PBE0 run on LiBaF3 [Pm-3m] finished: magnetization M = 0.0 Bohr magnetons per atom
r2SCAN run on Ca₆NiAl₂ [Immm] finished: site magnetic moment (max.) = 0.16 Bohr magnetons, magnetization = 0.02 T, E(lowest non-FM order) − E(FM) = 62 meV per magnetic atom